Task: estimate the DFT-HSE06 result for an O vacancy near the interface of Al2O3 on In-terminated InAs(001) (4.5 Å into the amorphous Al2O3 from interface 2, the lower cation-terminated (001) face of InAs against Al2O3, at a site bonded to 3 Al) (remark: one site in one model; one charge is only metastable; this method missed its lab check).
Answer: transition level above valence band of InAs (+1/0) 0.36 eV, transition level below conduction band of InAs (+1/0) -0.12 eV, transition level above valence band of amorphous Al2O3 (+1/0) 2.40 eV and transition level below conduction band of amorphous Al2O3 (+1/0) 3.04 eV

Task: estimate the TASK result for V_As near the HfO2/InAs(001) interface (In-terminated InAs) (8.1 Å into the InAs from interface 1, the upper cation-terminated (001) face of InAs against HfO2, at a site bonded to 4 In) (remark: one site in one model; the same calculation in HSE06 missed its lab check).
Answer: transition level above valence band of InAs (+1/-1) 0.49 eV